First-principles data

Crystal	Symmetry	Method	Calculated band gap E_g [eV]
TaCuZn2	Cmmm	HSE12s+SOC	0.00